Calculated properties

When bismuth copper tungsten oxide (BiCuW₂O₈) [P-1] is calculated with r2SCAN shifted to the HSE06 gap, the long-wavelength limit of the optical refractive index n∞ is 2.37, the high-frequency dielectric constant is 5.64, the real refractive index (589 nm) is 2.56, the long-wavelength birefringence is 0.335, the birefringence value (Δn) at λ = 589 nm is 0.484 and the direct absorption edge (α = 1 μm⁻¹) is 2.56 eV.
We ran r2SCAN+rVV10 on sodium lithium calcium chloride (NaLiCaCl₄) [Imma] and found that its minimum Li–Cl interatomic distance is 2.38 angstrom, its minimum Ca–Cl interatomic distance is 2.70 angstrom and its minimum Na–Cl interatomic distance is 2.75 angstrom.
When NbTeSeI₂ [C2/m] is calculated with r2SCAN+rVV10, the me* at 18° from c is 0.32 m_0, the conduction-band effective mass along b is 1.1 m_0 and the mn* at 18° to the bc-plane normal is 2.6 m_0.
When C₂₄H₁₈N₄ [P-1] is calculated with HSE06 hybrid DFT, the theoretical direct band gap is 3.42 eV and the bandgap calculated with spin–orbit coupling (SOC) is 3.20 eV.